Relaxed structures from a DFT study of the step Cl* + SiMe3* → SiMe3Cl (earlier: SiMe3Cl dissociates at its bond to Cl) on bare Mo(110)

They can include metastable forms, forms that only their symmetry keeps from distorting, and reference structures, such as a clean host or a free molecule. Many lattices were held, and may come from another functional. Learned potentials proposed many of the starting structures, and made any amorphous part.

A slab (3 C, 1 Cl, 9 H, 64 Mo and 1 Si atoms), relaxed in r2SCAN+rVV10 with the first 32 atoms held:
78
Lattice="10.8912 0 0 -3.6304 10.2683 0 0 0 21" pbc="T T F"
Mo 0.908 1.284 4.75
Mo 3.63 1.284 4.75
Mo 6.353 1.284 4.75
Mo 9.076 1.284 4.75
Mo 0 3.851 4.75
Mo 2.723 3.851 4.75
Mo 5.446 3.851 4.75
Mo 8.168 3.851 4.75
Mo -0.908 6.418 4.75
Mo 1.815 6.418 4.75
Mo 4.538 6.418 4.75
Mo 7.261 6.418 4.75
Mo -1.815 8.985 4.75
Mo 0.908 8.985 4.75
Mo 3.63 8.985 4.75
Mo 6.353 8.985 4.75
Mo 0 0 6.973
Mo 2.723 0 6.973
Mo 5.446 0 6.973
Mo 8.168 0 6.973
Mo -0.908 2.567 6.973
Mo 1.815 2.567 6.973
Mo 4.538 2.567 6.973
Mo 7.261 2.567 6.973
Mo -1.815 5.134 6.973
Mo 0.908 5.134 6.973
Mo 3.63 5.134 6.973
Mo 6.353 5.134 6.973
Mo -2.723 7.701 6.973
Mo 0 7.701 6.973
Mo 2.723 7.701 6.973
Mo 5.446 7.701 6.973
Mo 0.914 1.276 9.191
Mo 3.63 1.281 9.221
Mo 6.344 1.288 9.219
Mo 9.068 1.287 9.203
Mo 2.73 3.848 9.191
Mo -0.012 3.856 9.2
Mo 5.448 3.853 9.191
Mo 8.163 3.859 9.204
Mo -0.907 6.423 9.204
Mo 1.821 6.419 9.198
Mo 4.539 6.418 9.189
Mo 7.271 6.418 9.206
Mo -1.833 8.982 9.188
Mo 0.897 8.99 9.223
Mo 3.633 8.985 9.194
Mo 6.354 8.984 9.188
Mo 0.022 0 11.326
Mo -0.88 2.542 11.29
Mo 1.747 2.61 11.325
Mo 0.933 5.13 11.298
Mo 3.643 5.107 11.325
Mo 6.342 5.148 11.333
Mo 0.001 7.694 11.309
Mo 2.711 7.706 11.325
Mo 5.442 7.701 11.313
Mo 8.155 7.719 11.312
Mo 4.546 10.252 11.306
Mo 2.685 0.023 11.366
Mo 4.473 2.598 11.352
Mo 7.267 2.568 11.413
Mo 9.064 5.162 11.442
Mo 1.885 10.202 11.352
Cl 4.206 0.877 13.269
H 7.363 1.61 13.309
H -0.844 5.273 13.312
Si 7.515 4.313 13.534
C 7.42 2.467 14.039
C -1.637 4.94 14.043
H 8.303 2.218 14.634
H 6.517 2.339 14.643
H -1.13 4.149 14.603
H 5.327 4.826 14.649
H -1.77 5.82 14.679
H 6.381 6.248 14.657
C 6.359 5.162 14.772
H 6.689 4.911 15.788

A slab (3 C, 1 Cl, 9 H, 64 Mo and 1 Si atoms), relaxed in rev-vdW-DF2 with the first 32 atoms held:
78
Lattice="10.8912 0 0 -3.6304 10.2683 0 0 0 21" pbc="T T F"
Mo 0.908 1.284 4.75
Mo 3.63 1.284 4.75
Mo 6.353 1.284 4.75
Mo 9.076 1.284 4.75
Mo 0 3.851 4.75
Mo 2.723 3.851 4.75
Mo 5.446 3.851 4.75
Mo 8.168 3.851 4.75
Mo -0.908 6.418 4.75
Mo 1.815 6.418 4.75
Mo 4.538 6.418 4.75
Mo 7.261 6.418 4.75
Mo -1.815 8.985 4.75
Mo 0.908 8.985 4.75
Mo 3.63 8.985 4.75
Mo 6.353 8.985 4.75
Mo 0 0 6.973
Mo 2.723 0 6.973
Mo 5.446 0 6.973
Mo 8.168 0 6.973
Mo -0.908 2.567 6.973
Mo 1.815 2.567 6.973
Mo 4.538 2.567 6.973
Mo 7.261 2.567 6.973
Mo -1.815 5.134 6.973
Mo 0.908 5.134 6.973
Mo 3.63 5.134 6.973
Mo 6.353 5.134 6.973
Mo -2.723 7.701 6.973
Mo 0 7.701 6.973
Mo 2.723 7.701 6.973
Mo 5.446 7.701 6.973
Mo 0.914 1.275 9.187
Mo 3.631 1.28 9.213
Mo 6.344 1.29 9.214
Mo 9.067 1.287 9.197
Mo 2.731 3.847 9.187
Mo -0.013 3.858 9.194
Mo 5.447 3.852 9.185
Mo 8.164 3.858 9.201
Mo -0.909 6.421 9.2
Mo 1.82 6.42 9.193
Mo 4.538 6.418 9.183
Mo 7.272 6.418 9.2
Mo -1.832 8.982 9.183
Mo 0.896 8.991 9.218
Mo 3.631 8.984 9.189
Mo 6.354 8.984 9.184
Mo 0.02 -0.001 11.322
Mo -0.885 2.545 11.283
Mo 1.747 2.611 11.315
Mo 4.473 2.592 11.346
Mo 0.932 5.133 11.292
Mo 3.642 5.11 11.32
Mo 6.337 5.15 11.32
Mo -0.001 7.695 11.304
Mo 2.713 7.703 11.32
Mo 5.442 7.702 11.308
Mo 8.157 7.718 11.307
Mo 1.889 10.202 11.346
Mo 4.55 10.249 11.299
Mo 2.687 0.026 11.359
Mo 7.265 2.568 11.406
Mo -1.826 5.161 11.435
Cl 4.212 0.871 13.262
H 7.38 1.6 13.301
H -0.843 5.291 13.31
Si 7.499 4.322 13.527
C 7.419 2.466 14.037
C -1.647 4.961 14.044
H 8.31 2.23 14.641
H 6.507 2.326 14.641
H -1.141 4.167 14.617
H 5.292 4.821 14.641
H -1.787 5.852 14.678
H 6.346 6.262 14.654
C 6.329 5.167 14.771
H 6.66 4.915 15.796

A slab (3 C, 1 Cl, 9 H, 64 Mo and 1 Si atoms), relaxed in PBEsol with the first 32 atoms held:
78
Lattice="10.8912 0 0 -3.6304 10.2683 0 0 0 21" pbc="T T F"
Mo 0.908 1.284 4.75
Mo 3.63 1.284 4.75
Mo 6.353 1.284 4.75
Mo 9.076 1.284 4.75
Mo 0 3.851 4.75
Mo 2.723 3.851 4.75
Mo 5.446 3.851 4.75
Mo 8.168 3.851 4.75
Mo -0.908 6.418 4.75
Mo 1.815 6.418 4.75
Mo 4.538 6.418 4.75
Mo 7.261 6.418 4.75
Mo -1.815 8.985 4.75
Mo 0.908 8.985 4.75
Mo 3.63 8.985 4.75
Mo 6.353 8.985 4.75
Mo 0 0 6.973
Mo 2.723 0 6.973
Mo 5.446 0 6.973
Mo 8.168 0 6.973
Mo -0.908 2.567 6.973
Mo 1.815 2.567 6.973
Mo 4.538 2.567 6.973
Mo 7.261 2.567 6.973
Mo -1.815 5.134 6.973
Mo 0.908 5.134 6.973
Mo 3.63 5.134 6.973
Mo 6.353 5.134 6.973
Mo -2.723 7.701 6.973
Mo 0 7.701 6.973
Mo 2.723 7.701 6.973
Mo 5.446 7.701 6.973
Mo 0.913 1.276 9.164
Mo 3.631 1.28 9.189
Mo 6.342 1.29 9.189
Mo 9.066 1.288 9.175
Mo 2.731 3.848 9.164
Mo -0.014 3.858 9.172
Mo 5.449 3.852 9.162
Mo 8.164 3.86 9.173
Mo -0.908 6.423 9.175
Mo 1.82 6.42 9.169
Mo 4.538 6.418 9.159
Mo 7.273 6.418 9.179
Mo -1.832 8.981 9.158
Mo 0.895 8.99 9.193
Mo 3.632 8.983 9.165
Mo 6.354 8.983 9.16
Mo -0.883 2.546 11.232
Mo 0.934 5.131 11.24
Mo 4.549 10.247 11.246
Mo 0.021 0.001 11.266
Mo 2.685 0.029 11.305
Mo 1.746 2.612 11.262
Mo 4.47 2.591 11.297
Mo 3.64 5.109 11.265
Mo 6.332 5.153 11.268
Mo 0 7.693 11.251
Mo 2.714 7.703 11.265
Mo 5.441 7.702 11.253
Mo 8.157 7.72 11.255
Mo 1.889 10.201 11.292
Mo 7.265 2.569 11.361
Mo -1.825 5.162 11.388
Cl 4.21 0.867 13.164
H 7.381 1.57 13.175
H -0.815 5.3 13.184
Si 7.52 4.307 13.432
C 7.435 2.452 13.91
C -1.625 4.939 13.918
H 8.331 2.203 14.503
H 6.527 2.313 14.522
H -1.103 4.135 14.464
H 5.329 4.802 14.558
H -1.758 5.816 14.573
H 6.391 6.238 14.574
C 6.37 5.142 14.689
H 6.704 4.883 15.711
